{"compound": "AlLu", "space_group": "Pm-3m", "method": "DFT (r2SCAN)", "bulk modulus [GPa]": 73}
{"compound": "NiTa4P", "space_group": "I422", "method": "DFT (r2SCAN)", "bulk modulus [GPa]": 242}
{"compound": "HfSrLi2O4", "space_group": "I-42m", "method": "DFT (r2SCAN)", "bulk modulus [GPa]": 80}
{"compound": "Ni4Zn2Si", "space_group": "P4/mmm", "method": "DFT (r2SCAN)", "bulk modulus [GPa]": 175}
{"compound": "PdBa4N2Br", "space_group": "R-3m", "method": "r2SCAN+rVV10", "bulk modulus [GPa]": 44}
{"compound": "V2TiC", "space_group": "P4/nmm", "method": "DFT (r2SCAN)", "bulk modulus [GPa]": 188}
{"compound": "ZnIrHf2", "space_group": "Fm-3m", "method": "DFT (r2SCAN)", "bulk modulus [GPa]": 168}
{"compound": "Nb2ScCs3O8", "space_group": "P-3m1", "method": "DFT (r2SCAN)", "bulk modulus [GPa]": 52}
{"compound": "Hf3P", "space_group": "Cmcm", "method": "DFT (r2SCAN)", "bulk modulus [GPa]": 141}
{"compound": "CoW2V", "space_group": "P4/mmm", "method": "DFT-PBEsol", "bulk modulus [GPa]": 272}
{"compound": "Zr4Sc5N10", "space_group": "C2/m", "method": "DFT (r2SCAN)", "bulk modulus [GPa]": 216}
{"compound": "AlCo4Fe5", "space_group": "P4/mmm", "method": "DFT (r2SCAN)", "bulk modulus [GPa]": 181}
{"compound": "NbW9", "space_group": "Cmmm", "method": "DFT (r2SCAN)", "bulk modulus [GPa]": 304}
{"compound": "HfTa3Ni3Al5", "space_group": "Cm", "method": "DFT (r2SCAN)", "bulk modulus [GPa]": 177}
{"compound": "Bi2Ir2O7 (bismuth iridate)", "space_group": "Fd-3m", "method": "DFT (r2SCAN)", "bulk modulus [GPa]": 205}
{"compound": "Sn2CuZr6", "space_group": "P-62m", "method": "r2SCAN+rVV10", "bulk modulus [GPa]": 116}
{"compound": "SnNb4Hf2C2P3", "space_group": "P-6m2", "method": "DFT (r2SCAN)", "bulk modulus [GPa]": 181}
{"compound": "Mg2ZnSeS2", "space_group": "Cmc21", "method": "DFT (r2SCAN)", "bulk modulus [GPa]": 61}
{"compound": "HfRu2PtIn2", "space_group": "P4/mmm", "method": "DFT (r2SCAN)", "bulk modulus [GPa]": 187}
{"compound": "Mo2Ta3B2", "space_group": "Cmmm", "method": "DFT (r2SCAN)", "bulk modulus [GPa]": 269}
{"compound": "Tc2ScSiC", "space_group": "Cmcm", "method": "DFT (r2SCAN)", "bulk modulus [GPa]": 191}
{"compound": "Ga8Be3GeSi2B2As16", "space_group": "P1", "method": "DFT (r2SCAN)", "bulk modulus [GPa]": 81}
{"compound": "Pt10In3Sn3", "space_group": "R3m", "method": "DFT (r2SCAN)", "bulk modulus [GPa]": 149}
{"compound": "KC9", "space_group": "P-62m", "method": "DFT (r2SCAN)", "bulk modulus [GPa]": 97}
{"compound": "Ti5WOsB6", "space_group": "C2/m", "method": "DFT (r2SCAN)", "bulk modulus [GPa]": 255}
{"compound": "alpha-quartz silicon dioxide", "method": "DFT (r2SCAN)", "bulk modulus [GPa]": 38, "observed": "bulk modulus = 37 GPa (quartz, 298 K)"}
{"compound": "Tc2LuGeC", "space_group": "Cmcm", "method": "DFT (r2SCAN)", "bulk modulus [GPa]": 179}
{"compound": "WTi", "space_group": "Pm-3m", "method": "DFT (r2SCAN)", "bulk modulus [GPa]": 200}
{"compound": "BiZr2Sc", "space_group": "P4/mmm", "method": "r2SCAN+rVV10", "bulk modulus [GPa]": 90}
{"compound": "Ga2ZnGeP4", "space_group": "P-42m", "method": "DFT (r2SCAN)", "bulk modulus [GPa]": 86}
{"compound": "OsRe5Ti14ScB18", "space_group": "Amm2", "method": "DFT (r2SCAN)", "bulk modulus [GPa]": 254}
{"compound": "Pd4P", "space_group": "Cmmm", "method": "DFT (r2SCAN)", "bulk modulus [GPa]": 176, "observed": "Pd4P (amorphous): bulk modulus = 160 GPa"}